Measurements on SeO2 (selenolite, tetragonal, P42/mbc) find a density of 4.161 g/cm³ (299 K, X-ray diffraction). We ran r2SCAN+rVV10 on gamma-SeO2 (Pmc21, No. 26) and found that its ρ is 4.42 g/cm³, its energy relative to competing phases is -193 meV per atom and its cohesive energy (E_coh) is 3.55 eV/atom. We ran r2SCAN+rVV10 on the (131) surface of RbTlGa2Te3 (P2/m) and found that its ionization potential is 4.41 eV.